* La2 Li1 N4 Sb1 in P2_1/m: r2SCAN+rVV10 V/N 14.9 A^3/atom
* CeCrOsO6 in P-31c: r2SCAN+U density 7.17 g/cc